Calculated properties

Task: estimate the r²SCAN+rVV10//rev-vdW-DF2 result for the reaction Ta(CH3O)3(NH2)* → Ta(CH3O)3* + NH2* on N-terminated ε-TaN(10-11) (remark: the same calculation in rev-vdW-DF2 missed its lab check).
Answer: reaction barrier measured from the adsorbed reactant 0.89 eV

Q: What does r²SCAN+rVV10//rev-vdW-DF2 give for the dissociation step MoO(NH)(OH)(ad) → MoO(NH)(ad) + OH(ad) on β-Mo2N(001) with mixed Mo/N termination (remark: the same calculation in rev-vdW-DF2 missed its lab check; the program warned about an electronic state)?
A: The reaction barrier measured from the adsorbed reactant is 0.52 eV.

Q: What does RPBE//rev-vdW-DF2 give for the reaction CH3CC* → CH2CC* + H* on Cu(111)?
A: The reaction barrier measured from the adsorbed reactant is 1.70 eV.

Q: What does optB88-vdW//rev-vdW-DF2 give for c-C5H5(a) → c-[CCHCHCHCH](a) + H(a) on Mo(110) (remark: the same calculation in rev-vdW-DF2 missed its lab check)?
A: The reaction barrier measured from the adsorbed reactant is 0.80 eV.

Q: What does r²SCAN+rVV10//rev-vdW-DF2 give for the reaction Ni(CH2CHCH2)(Cp)* → Ni(CH2CHCH2)* + (Cp)* on Ni/Si-terminated NiSi(010) (axes b < a < c) (remark: the same calculation in rev-vdW-DF2 missed its lab check; the path may rise further; only an estimate, as no saddle converged)?
A: The reaction barrier measured from the adsorbed reactant is 0.12 eV and the transition-state energy relative to the gas-phase reactant is -2.40 eV.

Q: What does optB88-vdW//rev-vdW-DF2 give for the reaction Al(N(CH3)3)* → Al* + N(CH3)3* on Ni(111) (remark: the same calculation in rev-vdW-DF2 missed its lab check)?
A: The reaction barrier measured from the adsorbed reactant is 0.91 eV.

Task: estimate the r²SCAN+rVV10//rev-vdW-DF2 result for scission of surface-bound AlH(CH3)2 into surface-bound AlH(CH3) and CH3 on the Al/Ir termination of IrAl(110) (remark: the same calculation in rev-vdW-DF2 missed its lab check; a bond is so stretched that an adsorbate may be little more than its pieces; it probably has a faster way to split).
Answer: reaction barrier measured from the adsorbed reactant 0.28 eV

Q: What does RPBE//rev-vdW-DF2 give for Rh(CH2CHCH2)_ad → Rh_ad + CH2CHCH2_ad on O/Rh(111) (11.9 preadsorbed O atoms/nm²) (supercell area of 1.01 nm²) (remark: the layer rearranges into a higher form than its reference, and a lower one may exist; the barrier may be too high, as the path starts above the reactants' lowest state)?
A: The reaction barrier measured from the adsorbed reactant is 2.29 eV and the reverse activation barrier from the separately adsorbed products is 1.08 eV.

Q: What does r²SCAN+rVV10//rev-vdW-DF2 give for the dissociation of adsorbed CCCC into 2 adsorbed C2 on Si-terminated IrSi(011) (lattice parameters b < a < c) (remark: the same calculation in rev-vdW-DF2 missed its lab check)?
A: The reaction barrier measured from the adsorbed reactant is 1.75 eV.

Task: estimate the RPBE//rev-vdW-DF2 result for the reaction AlClF* → AlF* + Cl* on Al-terminated RuAl(100).
Answer: reaction barrier measured from the adsorbed reactant 0.36 eV

Q: What does rev-vdW-DF2 give for the reaction Al(N(CH3)2)* → Al* + N(CH3)2* on Al-terminated γ-TiAl(110) (remark: this method missed its lab check)?
A: The reaction barrier measured from the adsorbed reactant is 1.00 eV.

Q: What does rev-vdW-DF2 give for the reaction Ti(N(CH3)2)2Cl2* → Ti(CH3NCH2)(N(CH3)2)Cl2* + H* on Si-terminated C54-TiSi2(111) (remark: this method missed its lab check; the barrier may be too low, as DFT didn't follow the whole path)?
A: The reaction barrier measured from the adsorbed reactant is 1.23 eV and the transition-state energy relative to the gas-phase reactant is -0.50 eV.

Task: estimate the rev-vdW-DF2 result for the reaction cyclo[C(CH2CH3)CH2CHCHCHCH]* → PhEt* + H* on Ru(0001) (PhEt: ethylbenzene) (remark: this method missed its lab check).
Answer: reaction barrier measured from the adsorbed reactant 0.46 eV

Q: What does rev-vdW-DF2 give for scission of surface-bound CH3CCCCH3 into surface-bound CH3CC and CH3C on the Al/Ni termination of NiAl(110) (remark: this method missed its lab check)?
A: The reaction barrier measured from the adsorbed reactant is 1.31 eV.

Task: estimate the optB88-vdW//rev-vdW-DF2 result for the reaction Ti(N(CH3)2)(Cp)* → Ti(Cp)* + N(CH3)2* on N/Ti-terminated TiN(100) (remark: the same calculation in rev-vdW-DF2 missed its lab check; the saddle has no imaginary mode on a rigid slab).
Answer: reaction barrier measured from the adsorbed reactant 1.77 eV

Task: estimate the r²SCAN+rVV10//rev-vdW-DF2 result for the reaction SiH2N(CH3)2* → N(CH3)2* + SiH2* on Si-terminated NbSi2(10-12) (remark: the same calculation in rev-vdW-DF2 missed its lab check; the barrier may be too low, as DFT didn't follow the whole path).
Answer: reaction barrier measured from the adsorbed reactant 0.49 eV